Crystal	Symmetry	Case	Method	Mean distance from P to 4 O neighbours (for the defect's P) [Å]
alpha-quartz SiO2	P3221	P on Si's site next to Sn on Si's site, charge +1, C1 symmetry	HSE06 at r²SCAN's lattice	1.530